DFT results

[r²SCAN] LiTaFe2Si2 (space group P-3m1): formation energy = -0.23 eV/atom
[r2SCAN+rVV10] half-Heusler TaCoSn: formation energy = -0.27 eV/atom